First-principles data

| formula | space group | system | functional | result |
|---|---|---|---|---|
| BeCd3Se4 | I-42m | - | LAK | harmonic mean of the directional hole effective masses 0.352 m_e |
| rhombohedral Ra2AsI | R-3m | - | PET-MAD-S 1.6 (machine-learned potential) | c44 7.07 GPa; Poisson's ratio (Voigt–Reuss–Hill average) 0.320; polycrystalline longitudinal elastic wave velocity v_l 2.311 km/s; polycrystalline transverse sound velocity 1.188 km/s; Debye temperature from elastic constants 109.6 K |
| trigonal TiSnS4 | P3m1 | -1% equibiaxial strain in (0001) | r²SCAN+D3(BJ) | length of lattice vector a 3.509 Å; cell parameter along the c axis 11.82 Å; mass per unit volume 3.885 g cm⁻³; mean NN distance 2.484 Å; shortest center-to-vertex distance in the S coordination polyhedron 2.439 Å; first-shell S bond distance (max.) 2.529 Å |
| trigonal Al3BN2As2 | P3m1 | - | optB86b-vdW | formation energy per atom -0.58 eV atom⁻¹ |